Crystal, Space group, Case, Functional, Remark, Result
Cl monomer on monolayer MoSe2, -, -, r2SCAN+rVV10, this method missed its lab check on barriers, minimum activation energy for surface diffusion by hopping 0.207 eV
bilayer of MoSiGeN4 (N-Ge-N-Mo-N-Si-N from the bottom) on WSi2N4 in AbBcBbA CbBaBbC stacking, -, "bottom-up stacking notation, uppercase anions, strained into a commensurate 1×1 cell", rev-vdW-DF2 with spin-orbit coupling, not checked against measurements, energy of the valence band top at the Gamma point measured from the vacuum level above -4.746 eV; contribution of layer 1 from the bottom to the valence band maximum 99 %; contribution of layer 2 from the bottom to the valence band maximum 1 %; conduction band minimum at K relative to the top vacuum level -3.957 eV; projected weight of the lowest-energy conduction band state on layer 1 from the bottom 0.00 %; projected weight of the lowest-energy conduction band state on layer 2 from the bottom 100 %
a-InGaO (In:Ga = 1:2), -, "Ga atom (bonded to 4 O and 1 H; to 5 O without the defect; 1.72 Å from the defect) at an O vacancy with one H 3.6 Å away (charge -1; as H on metal; the missing O was bonded to 1 In and 2 Ga; the metals nearest to the vacant site are In at 1.5 Å, Ga at 1.7 Å, In at 2.5 Å, Ga at 3.0 Å and Ga at 3.3 Å)", LAK on r2SCAN geometries, "such values missed their lab check; a learned potential made the glass; metals trap two of the electrons, and in HSE06 such forms are almost never as stable as charge +1", ⁷¹Ga NMR quadrupolar coupling parameter C_Q 13.3 MHz
the aqueous cleavage of the Ge-Si bond of GeH2(SiH3)-SiH3 (a cluster model of SiGe) by water, -, "1 further explicit water, in pure water, direct path with no adduct", ωB97M-V/SMD//B3LYP-D4, this method missed its lab check, "electronic energy of the entrance-channel complex relative to the separated-reactant asymptote -14.7 kJ/mol; relative electronic energy of the saddle point, Ge-O formation, Ge-Si rupture and single H transfer, referenced to the infinitely separated reactants 171.8 kJ/mol; product complex (PC) electronic energy relative to infinitely separated reactants -2.2 kJ/mol"
Sn-doped polar orthorhombic ZrO2 (Pca2₁) with Sn on 6.25% of cation sites, -, "film orientation (111), +2% biaxial strain, single quasi-random Zr30Sn2O64 supercell, lowest unconstrained path located for switching 32 formula units", HSE06 on r2SCAN+rVV10 geometries, not checked against measurements; the saddle is unconfirmed, polarisation switching barrier 16.8 meV per formula unit
"a rearranged form of α-cristobalite SiO2(101) with NH2, after adsorbing 0.6 HF per nm²", -, 1.63 nm² cell, r2SCAN+rVV10, "the surface is metastable, as it has a lower form", "modification-induced vacuum level shift, measured against the potential deep inside the slab 0.19 eV"
amorphous InGaZnO4 with 6.9 OH/nm², -, "band of the bend of OH bonded to two Zn (mixed with the bend of OH bonded to Ga; the higher in wavenumber of 2 such; one mode per cell) at the reacting site after the step O-HfCl3* + H2O → O-HfCl2(OH)* + HCl (earlier: HfCl4 binds at O-H and loses Cl as HCl), supercell cross-section 1.2 nm²", rev-vdW-DF2, "such values missed their lab check in r2SCAN+rVV10; one small patch, and a learned potential made the glass; other bonds also changed, which the equation doesn't show; the product may have lower forms", harmonic frequency 908 cm-1
monoclinic hafnia, "P2_1/c, No. 14", "hafnium-site tantalum adjacent to oxygen-site nitrogen, charge -1, spin 1/2, on the O site with 4 Hf at a mean 2.20 Å, about C1 symmetry, nucleus: Ta with 6 O at 2.05 to 2.24 Å and 1 N at 2.12 Å, part of the defect and with the most spin", PBEsol on HSE06 geometries, "transition-metal guests' couplings missed their lab check; much of the isotropic part may be the PAW potential's error; the PAW potential made test molecules' isotropic parts too large; the orbital term is left out, and may be large; the isotropic part lacks core polarization", Fermi contact term of the ¹⁸¹Ta hyperfine coupling -249 MHz
wurtzite AlN, P63mc, "Hf on Al's site next to Sc on Al's site, in its lowest form at each charge", DD-r2SCAN, not checked against measurements, "relaxation volume of the defect with charge +1, electron chemical potential at the VBM 14.8 Å3; Ω_rel for q = +1 with EF at the conduction-band minimum 21.8 Å3; ∂E^f/∂ε_biax, (001) plane, tensile ε > 0, q = +1, EF = VBM -323 meV/%; strain derivative of the defect formation energy for uniaxial stress along [100] (tensile strain positive), charge state +1, EF at the VBM, minimum over defect orientations -120 meV/%; maximum strain derivative of the defect formation energy over orientations, uniaxial tension along [100], charge state +1, Fermi level at the VBM -113 meV/%"
monoclinic HfO2(001) on amorphous SiO2, -, O atom (bonded to 4 Hf at 1.95 to 2.36 Å; 3.0 Å from the defect's centre; 2.7 Å into the monoclinic HfO2 from the interface) at an O vacancy (charge +2; 3.5 Å into the monoclinic HfO2 from the interface) in a stack, PBEsol ΔSCF on HSE06 geometries, atoms' shifts narrowly missed their lab check; one small model of the interface; atoms move off their sites; the defect has rebonded away from its first site, "ΔBE of O 1s (reference: mean line inside monoclinic HfO2, defect absent) 1.74 eV; frozen-orbital (initial-state) contribution to the O 1s BE shift relative to the mean line of the defect-free monoclinic HfO2 interior 1.66 eV; total minus initial-state O 1s binding-energy shift, both referenced to the average inside monoclinic HfO2 without the defect 0.08 eV"
a layer of atomic H on the Pt(111) surface, -, 10.6 H atoms/nm², BEEF-vdW on rescaled rev-vdW-DF2 geometries, the same calculation in rev-vdW-DF2 missed its lab check on pure metals, "Ē_ads per H atom (½ H2(g) reference, negative = exothermic) -0.23 eV"
cobalt (Co), "Fm-3m, No. 225", "under uniaxial tension along [100], all other stress components relaxed", DFT (PBEsol), -, "μ_tot (per 1-atom cell, 0% tensile strain) 1.61 μ_B; μ_tot (per 1-atom cell, 1% tensile strain) 1.61 μ_B; μ_tot (per 1-atom cell, 2.5% tensile strain) 1.62 μ_B; μ_tot (per 1-atom cell, 5% tensile strain) 1.62 μ_B; μ_tot (per 1-atom cell, 7.5% tensile strain) 1.64 μ_B; μ_tot (per 1-atom cell, 10% tensile strain) 1.66 μ_B"
CH3CCH* → CH2CCH* + H* on Co/Si-terminated CoSi2(110), -, -, optB88-vdW//rev-vdW-DF2, the same calculation in rev-vdW-DF2 missed its lab check, forward activation barrier from the adsorbed reactant 1.19 eV; transition-state energy referenced to the vapor-phase reactant -1.25 eV
undercoordinated Si atom with three O neighbours near the interface in model 2 of SiO2 on Si(001), -, "2.6 Å into the amorphous SiO2 from interface 1, total charge 0, reaction: Si• + NH3 → Si-NH2 + H", r2SCAN+rVV10 + transition-state theory with a kT/h prefactor, "one path at one site in one model; the bonds that change differ from those named; the released atom ends up bonded, not free; only one step of a longer route, starting from an intermediate; not checked against measurements", log10(k_rev/s⁻¹) with zero-point energy correction at 125 °C 1.1; log10(k_rev/s⁻¹) with zero-point energy correction at 400 °C 6.2
alpha-germanium, -, "lattice vacancy adjacent to a substitutional tin atom, ground-state configuration in each charge state", DFT (r2SCAN), -, "(-/2-) CTL above the VBM 0.19 eV; pressure derivative of the (-1/-2) level position above the valence-band maximum 5 meV/GPa; d(EC − ET)/dp, -1/-2 level 41 meV/GPa"
interstitial H near the interface of HfSiO4 on Si(001), -, "0.1 Å into the Si from interface 2, the lower (001) face of Si against HfSiO4, bonded to 1 O at charge +1, bonded to 1 Si at charge -1, Fermi level at the VBM of Si, against H2 molecules", DFT (r2SCAN), one site in one model; its rebonding leaves an atom further out short of a bond; not checked against measurements, "formation energy, charge state 0 1.31 eV; formation energy, charge state -1 1.62 eV"
adsorbate-free RuAl(110), -, "ordered monolayer of the thiol C6H5F9S (R-SH → RS* + ½ H2, R = 1H,1H,2H,2H-perfluorohexyl)", optB88-vdW on rev-vdW-DF2 geometries, this kind of calculation missed its lab check; r2SCAN+rVV10's magnetism here may be an artefact, "grafting density σ with minimum energy per molecule (σ = 2.28, 2.66 or 3.19) 3.19 molecules/nm²"
a-Ga2O3, -, O atom (of those within 4 Å) whose 1s level changes most at an O vacancy holding one H (charge -1; with two electrons trapped on metals), LAK ΔSCF on r2SCAN geometries, "not checked against measurements; a learned potential made the glass; without the cell's charged background, about 0.2 eV higher per unit of positive charge; some sites aren't minima in HSE06; some sites include a lasting rearrangement of the glass", "average O 1s chemical shift from the mean oxygen binding energy in the defect-free film (27 sites) -0.35 eV; O 1s core-level binding energy shift relative to the O average in the defect-free film (minimum over 27 sites) -1.17 eV; Eb(O 1s, highest of 27 sites) − Eb(O 1s, defect-free film mean) 0.66 eV; O 1s ⟨ΔEb⟩ over the 4 sites with bonds to 2 Ga (zero at the mean O binding energy of the film without defects) -0.77 eV; O 1s ⟨ΔEb⟩ over the 22 sites with bonds to 3 Ga (zero at the mean O binding energy of the film without defects) -0.32 eV"
charge-compensated Y/Ce co-doped polar orthorhombic HfO2 (Pca2_1) with Y on 6.25% and Ce on 3.12% of cation sites and vacancies on 1.56% of O sites, -, "zero pressure, one Hf29Y2CeO63 SQS", DFT (r2SCAN), not checked against measurements, mean optical dielectric constant 4.72
cyclo[CH2CH2CH2CH2CH] adsorbed on Si-terminated Mo5Si3(110), -, -, RPBE//rev-vdW-DF2, the same calculation in rev-vdW-DF2 missed its lab check, formation energy with CH4(g) and H2(g) as reference states 4.69 eV
theta-Al2O3, C2/m, "vacancy of Al next to interstitial H, charge +1, spin 3/2, on the Al site with 4 O at a mean 1.77 Å, about Cs symmetry, nucleus: Al with 6 O at 1.84 to 1.96 Å, part of the defect, 3.49 Å from the atom with the most spin", DD-PBE0 on HSE06 geometries, the isotropic part lacks core polarization, isotropic hyperfine parameter a for ²⁷Al -22.6 MHz; ²⁷Al anisotropic hyperfine constant b (A∥ = a + 2b) 0.48 MHz
a-GaZnO (Ga:Zn = 2:1), -, "Ga atom (bonded to 5 O; to 4 O without the defect; 2.42 Å from the defect) at interstitial H (charge -1; as a hydroxyl; nearest metals Ga at 2.4 Å, Ga at 2.5 Å, Ga at 2.6 Å, Ga at 2.8 Å and Zn at 3.0 Å)", DFT (r2SCAN), such values missed their lab check; a learned potential made the glass; metals trap two of the electrons; includes a lasting rearrangement of the glass, ⁷¹Ga NMR quadrupolar coupling parameter C_Q 15.2 MHz; quadrupolar asymmetry parameter ηQ 0.10
cubic yttria, "Ia-3, No. 206", "yttrium-site germanium, at the Y site with 6 O neighbors (average distance 2.28 Å), spin moment 0 μB in the +1 charge state and 1 μB in the 0 charge state", DD-r2SCAN, "one charge is never the lowest (negative U); the carrier changes its orbital on the way; one vibration describes it poorly; from an extrapolated curve; such barriers missed their lab check, and real ones can be far lower", "classical electron-capture energy barrier from the crossing of the configuration-coordinate curves, initial charge +1 0.02 eV; non-radiative electron-capture barrier by Marcus theory, starting from charge state +1 0.04 eV"
elementary step WO(C6H6)* + * → W(C6H6)* + O* on W(110), -, -, RPBE//rev-vdW-DF2, "this method puts whole depositions too far uphill; an adsorbate's ring lies on the surface, and has nearly left its metal", ΔEr (each adsorbed species calculated separately) 0.15 eV